Crystal & Symmetry & Case & Functional & Result & measured \\
\hline
PbTiBr6 & - & two-dimensional structure, +3.2% uniaxial strain along the shortest lattice vector, other dimensions fixed & GGA-PBE & E_vac − E_CBM 5.1 eV & - \\
BaH2 & Pnma, orthorhombic & - & HSE06@PBE & calculated E_g 3.6 eV & - \\
CuSnO2 & P4mm, tetragonal & - & PBE+D3(BJ) & ⟨v_F⟩ 3.593 10⁵ m/s & - \\
chalcopyrite CuAlTe2 & - & -1.2% [110] uniaxial strain & HSE & calculated direct band gap 1.970 eV & unstrained CuAlTe2 (I-42d): band gap = 2.06 eV (approximate) \\